Calculations on an isolated sheet of MoReSe4 (uniaxial strain εyy = -1.6%, y in-plane and ⊥ shortest lattice vector) with GGA-PBE yield a WF of 4.27 eV.
With GGA-PBEsol, we obtain for a sheet of Sr2CuO2I2 (-0.5% biaxial strain in its plane) a WF of 6.28 eV.
Calculations on an isolated sheet of TiF3 (titanium(III) fluoride) (biaxial strain ε∥ = +1%) with GGA-PBEsol yield a WF of 4.62 eV.
Calculations on an isolated sheet of VS2 (vanadium disulfide) with GGA-PBE yield a WF of 5.48 eV.
With PW91, we obtain for an isolated sheet of Pb3GeSSe7 (in the Sn3GeSSe7 lattice) a WF of 5.81 eV.
With GGA-PBEsol, we obtain for an isolated sheet of TaWS3Se (ΔL/L0 = +2% along the in-plane direction orthogonal to a shortest lattice vector, other dimensions clamped) (remark: doubtful) a WF of 5.69 eV.
Calculations on an isolated sheet of ZrSnSe4 with GGA-PBE yield a WF of 5.73 eV.
Calculations on a sheet of SnGeBi4Se8 (+1.2% biaxial strain in its plane) with SCAN (remark: doubtful: the k-mesh, or the interpolation on it, may be too coarse) yield a WF of 5.81 eV.